compound, symmetry, system, theory, remark, average electron effective mass [m_0]
barium aluminum oxide Ba₂Al₂O₅, P4/mmm, -, vdW-DF2, -, 0.40
Pb2Nb2O7, C2/m, -, DFT (r2SCAN), -, 1.09
epsilon-In₂S₃, -, [112̄0]–[11̄00] shear strain: +5.4%, hybrid DFT (HSE06), -, 0.11
PPbF₇, P1̄, -, hybrid DFT (HSE06), -, 1.24
In₂Te₂S₃, C2/m, -, r²SCAN+D3(BJ), -, 0.17
CBr₂Se₄, Pna2₁, -, r²SCAN+D3(BJ), -, 0.52
hafnium oxide HfO₂, Pbcn, +1.5% [001] uniaxial strain, DFT (PBEsol), -, 0.96
C₆H₆In₂F₂S₄, P1̄, external pressure of 1 GPa, r²SCAN+D3(BJ), -, 0.67
La₂GeBr₂, R3̄m, in the La₂SnBr₂ lattice, r²SCAN+D3(BJ), -, 0.56
Ca4HgSe5, R-3m, -, DFT (r2SCAN), -, 0.81
lithium silver fluoride Li₂AgF₃, P3̄m1, external pressure of 1.5 GPa, EV93, -, 1.18
LaLuTa₂N₄O₂, Fmm2, -, DFT (r2SCAN), -, 0.46
barium zirconium oxide BaZrO₃, I4/mcm, [100]–[001] shear strain: +6.75%, DFT (r2SCAN), -, 0.51
C18H4F4N4O4, P-1, -, r²SCAN+D4, doubtful, 4.08
Hf2CN4, P-3m1, +2% biaxial strain in the (0001) plane, hybrid DFT (HSE06), -, 0.89
ScB₆As₇, R3, -, DFT (r2SCAN), -, 0.72